We ran HSE06 (relaxed in HSE06) on H_i in a-In-Ga-Zn-O (In:Ga:Zn = 1:3:6) (structure 6, 154 atoms per cell) (remark: a learned potential made the glass; not checked against measurements; the RPA puts such levels lower in energy) and found that its (+1/-1) transition level below the conduction band minimum (most stable site for each charge state, hydride only for charge -1) is -0.58 eV and its thermodynamic (+1/-1) level measured downwards from the conduction band minimum, with the site optimized separately for each charge state is -0.25 eV.
We ran DFT-r2SCAN on (N2)_i in amorphous In–Ga–Zn–O (In:Ga:Zn = 5:1:3) (charge 0, as an N2 molecule, with N bonded to In at 2.63 Å, and N bonded to Zn at 2.14 Å) (remark: a learned potential made the glass) and found that its r(N–N) is 1.097 Å, its harmonic frequency of the defect's highest localized mode with the host clamped is 2330 1/cm and its mean atoms-in-molecules (AIM) charge of that nitrogen is -0.08 e.
When C_i in 2H-AlN (charge 0, Cs symmetry, atom: the defect's C, with 1 N and 3 Al as neighbours) is calculated with DFT-r2SCAN (remark: the ground state's spin is unsure), the Einstein frequency along the stiffest axis (all other atoms fixed) is 1127 1/cm, the Einstein wavenumber along the intermediate principal axis (all other atoms fixed) is 725 1/cm and the ν̃_E (softest axis, all other atoms fixed) is 381 1/cm.
We ran r²SCAN+rVV10 on vacancy-compensated La-doped Pca2₁ ZrO2, La on 12.5% of cation sites and vacancies on 3.12% of O sites ((001) layer strained biaxially by +2%, random alloy modelled by a single Zr28La4O62 SQS, no domain walls, long axis as 1 and polarization direction as 3, fluorite taken as the nonpolar reference) (remark: not checked against measurements; the polar phase is strongly distorted) and found that its stiffness coefficient C11 is 204 GPa, its stiffness coefficient C22 is 325 GPa, its stiffness coefficient C33 is 322 GPa, its stiffness coefficient C23 is 115 GPa, its stiffness coefficient C13 is 65 GPa and its stiffness coefficient C12 is 58 GPa.
When the rupture by HF in an aqueous medium of the silicon-silicon bond in the Si(GeH3)2(OH)-SiH3 cluster used to model SiGe (3 additional explicit water molecules, 1 M etchant, associative pathway, not the lowest path found) is calculated with r²SCAN-D4/SMD//B3LYP-D4 (remark: this method missed its lab check), the ΔG‡(25 °C, largest rise from reactants or any earlier minimum) is 94.7 kJ mol⁻¹.
We ran DFT-PBEsol on Vac_Ir in Ir (Fm-3m, cubic) (bigger simulation cell, 256 atomic sites) (remark: the same calculation in r2SCAN missed its lab check on diffusion in compounds, but not in pure metals) and found that its formation energy is 1.88 eV.
When a nearest-neighbor Vac_O–Vac_O pair in HfSiO4 (I41/amd, tetragonal) (charge -1, spin 1/2, about C1 symmetry, nucleus: O with 1 Si at 1.70 Å and 2 Hf at 2.08 to 2.22 Å, 4.08 Å from the atom with the most spin) is calculated with r²SCAN on HSE06 geometries (remark: this charge is never the stable one; in a test radical the isotropic part was over 25% off the all-electron value), the ¹⁷O Fermi contact term is -16.2 MHz and the anisotropic part b of the ¹⁷O hyperfine interaction (A∥ = a_iso + 2b) is -2.07 MHz.
When a neutral Kr atom interacting with a neutral Pb atom in vacuum (head-on approach along the lowest potential curve found, at the stated c.m. energy) is calculated with scalar-relativistic CCSD(T) (remark: not checked against measurements), the distance of closest approach r_0 at E = 300 eV is 0.978 Å, the distance of closest approach r_0 at E = 1000 eV is 0.723 Å and the distance of closest approach r_0 at E = 3000 eV is 0.524 Å.
We ran HSE06 ΔSCF on r²SCAN+rVV10 geometries on a C atom (in C7H9O2Si; bonded to 2 C and Si) of the adsorbed product of the step O-SiPh(OMe)2* + H2O → O-SiPh(OH)(OMe)* + MeOH (earlier: SiPh(OMe)3 binds at O-H and loses OMe as MeOH) on amorphous SiO2 with 4.1 OH groups/nm² (adsorption density 0.69 nm⁻²) (remark: not checked against measurements; one small patch, and a learned potential made the glass; the surface is metastable, as it has a lower form; the product may have lower forms) and found that its core-level C 1s binding-energy shift (relative to C bonded to 2 C and Si in gaseous SiPh(OMe)3) is -0.02 eV.
We ran rev-vdW-DF2 on the band of the bend of SiH bonded to Ge and two Si (2 modes per cell) at the reacting site before the step Cl* + H* → HCl(g) (at two bonded surface atoms (Ge-Cl and Ge-H)) on otherwise H-terminated Si(110) (lateral cell size 1.3 nm²) (remark: not checked against measurements) and found that its IR band intensity per simulation cell (electric field along the surface normal) is 1.8 km/mol.
We ran B2GP-PLYP-D3(BJ)//ωB97X-D3(BJ) on dissociative electron capture by gaseous B2Cl4 to give BCl2⁻ and BCl2 (parent molecule: diboron tetrachloride) (remark: not checked against measurements) and found that its thermochemical reaction threshold ΔE(0 K) is 3.04 eV.
We ran harmonic transition-state theory on RPBE//rev-vdW-DF2 on the reaction CHC* → CH* + C* on Ru(0001) precovered with 5.9 I per nm² (1.02 nm² cell) and found that its lg(k_fwd/s⁻¹) at 200 °C is 0.9, its lg(k_fwd/s⁻¹) at 300 °C is 3.0, its lg(k_fwd/s⁻¹) at 400 °C is 4.4 and its log10(k_rev/s⁻¹) at 300 °C, per site at unit coverages is 1.0.